LaNi4P3 (space group P4/mmm) was studied in r²SCAN, where its optical reflectivity R at 450 nm equals 38 %, its optical reflectivity R at 550 nm equals 52 %, its optical reflectivity R at 633 nm equals 56 % and its optical reflectivity R at 650 nm equals 57 %. Within r²SCAN, La2Ni3Sb4 (space group P-4m2) is found to have an optical reflectivity R at 450 nm of 43 %, an optical reflectivity R at 550 nm of 45 %, an optical reflectivity R at 633 nm of 48 % and an optical reflectivity R at 650 nm of 48 %.